Task: estimate the HSE06 result for the Sb–N complex (Sb_Si–N_Si) in Si (remark: shallow levels aren't counted).
Answer: q (only stable state) 0 e

Q: What does HSE06 give for the Be–Be complex (Be_Ga–Be_Ga) in CuAu-I ordered InGaAs2 (ordered alloy) (remark: Be_Ga–Be_Ga(-2) can rearrange into a lower defect; shallow levels aren't counted)?
A: The q (only stable state) is -2 e.

Q: What does HSE06 give for F on O's site next to Zr on In's site in bixbyite In2O3 [Ia-3] (remark: shallow levels aren't counted)?
A: The q (only stable state) is 2 e.

Task: estimate the HSE06 result for F on O's site next to Si on Ge's site in rutile GeO2 [P42/mnm] (remark: shallow levels aren't counted).
Answer: q (only stable state) 1 e

Q: What does HSE06 give for the In–C complex (In_Ga–C_As) in GaAs (remark: shallow levels aren't counted)?
A: The q (only stable state) is -1 e.

Task: estimate the HSE06 result for the Zr–Cl complex (Zr_Ga–Cl_O) in monoclinic Ga2O3 (remark: shallow levels aren't counted).
Answer: q (only stable state) 2 e

Q: What does HSE06 give for a Na-on-Sr substitution (Na_Sr) in tetragonal SrTiO3 [I4/mcm] (remark: sensitive to the host's soft mode; the perfect host can distort, which the reference lacks; shallow levels aren't counted)?
A: The q (only stable state) is -1 e.

Task: estimate the HSE06 result for Cl on S's site next to Nb on W's site in 2H-WS2 [P63/mmc] (remark: shallow levels aren't counted).
Answer: q (only stable state) 0 e

Q: What does HSE06 give for F on O's site next to Sb on Sn's site in rutile SnO2 [P42/mnm] (remark: shallow levels aren't counted)?
A: The q (only stable state) is 2 e.

Q: What does HSE06 give for an O-on-N substitution (O_N) in GaN (remark: shallow levels aren't counted)?
A: The q (only stable state) is 1 e.

Q: What does HSE06 give for C on Si's site in 4H-SiC [P63mc] (remark: shallow levels aren't counted)?
A: The q (only stable state) is 0 e.

Q: What does HSE06 give for the H–Al complex (H_i–Al_Ge) in Ge (remark: shallow levels aren't counted)?
A: The q (only stable state) is 0 e.

Task: estimate the HSE06 result for the Hf–Ga complex (Hf_In–Ga_Zn) in InGaZnO4 [P2/m] (ordered alloy) (remark: shallow levels aren't counted).
Answer: q (only stable state) 2 e

Task: estimate the HSE06 result for F on O's site in MgO [Fm-3m] (remark: shallow levels aren't counted).
Answer: q (only stable state) 1 e

Q: What does HSE06 give for the H–B complex (H_i–B_Si) in zinc-blende SiGe (ordered alloy) (remark: B_Si–H_i(0) can rearrange into a lower defect; shallow levels aren't counted)?
A: The q (only stable state) is 0 e.

Q: What does HSE06 give for the N–Al complex (N_Te–Al_Zn) in ZnTe (remark: shallow levels aren't counted)?
A: The q (only stable state) is 0 e.

Task: estimate the HSE06 result for the Sn–Sn complex (Sn_In–Sn_In) in InP (remark: shallow levels aren't counted).
Answer: q (only stable state) 2 e

Task: estimate the HSE06 result for the Mg–Mg complex (Mg_Zn–Mg_Zn) in ZnO (remark: shallow levels aren't counted).
Answer: q (only stable state) 0 e